{"compound": "(100) VGeSb surface", "space_group": "P4/nmm, tetragonal", "system": "thickness t = 3.6 Å", "method": "DFT (LDA)", "net magnetic moment [μB per atom]": 0.61}